Calculated properties

Compound	Space group	System	Theory	Remark	Result
wurtzite zinc monoxide	-	substitutional K impurity at the Zn site, charge 0, spin 1/2, about Cs symmetry, nucleus: Zn with 4 O at 1.96 to 1.99 Å, 3.34 Å from the atom with the most spin, mean of 2 alike	DFT-HSE06	the isotropic part lacks core polarization	a_iso(⁶⁷Zn) -1.07 MHz; axial hyperfine parameter b(⁶⁷Zn) (where A∥ = a + 2b) 0.09 MHz
2H-tungsten(IV) sulfide	P6₃/mmc	complex formed by a substitutional C impurity at the S site and a substitutional C impurity at the S site, 2H polytype, at the measured lattice, charge -2, D3h symmetry, local vibrational mode: the 3rd highest of 5, shared by the defect's C and C	DFT-r2SCAN	-	proportion of the vibrational mode's kinetic energy carried by one atom of the defect's carbon pair 0.48; E_kin(atom)/E_kin(mode) for the other of the two C atoms in the defect 0.48; polar angle θ of the displacement relative to c (one C of the two in the defect) 1 degrees
CuCl + GeH₃ → Cu + GeH₃Cl abstraction channel in the gas phase	-	-	ωB97X-D3(BJ)	-	first reactant's reacting Cu–Cl bond length 2.08 Å; Mayer bond order (MBO) of the reactive Cu–Cl bond in the first reactant 0.94; Hirshfeld stockholder charge of the first reactant's copper atom 0.42 e
GeTe	R3m	polar rhombohedral structure, in shear on (01-1-1) along [10-11], other stresses relaxed	DFT-r2SCAN	this method missed its lab check; the functionals may not fail in the same way; the crystal gives way abruptly	ideal shear strength (first maximum of the true stress) 0.95 GPa